We ran LDA (VWN) on cubic La4SbAs3 [Pm-3m, no. 221] (remark: doubtful: it includes the strain energy of another functional's geometry) and found that its mixing enthalpy with respect to Fm-3m LaSb and Fm-3m LaAs is 37.39 meV atom⁻¹.